First-principles data

an extra Ir atom in amorphous TiSi2O6, charge 0, mean over cells
functional: r2SCAN
remark: not checked against measurements; a learned potential made the glass
migration barrier over 10 Å from the lowest-energy site: 1.86 eV

interstitially incorporated Mo in amorphous As2Se3, q = +1, mean over supercells
functional: PBEsol on r2SCAN geometries
remark: the same calculation in r2SCAN missed its lab check; a learned potential made the glass; a saddle is unconfirmed; the guest binds to a flaw of the glass in some cells; a lower path may be missing
migration barrier over 10 Å from the lowest-energy site: 2.24 eV

interstitially incorporated In in amorphous Zr2Al2O7, q = +3, mean over supercells
functional: r2SCAN+rVV10 on r2SCAN geometries
remark: not checked against measurements; a learned potential made the glass; a lower path may be missing
migration barrier over 10 Å from the lowest-energy site: 4.03 eV